[r2SCAN+rVV10] rhombohedral ordered K0.5Na0.5I (R-3m): hole eff. mass (ab plane) = 2.3 m0, hole effective mass along c = 2.5 m0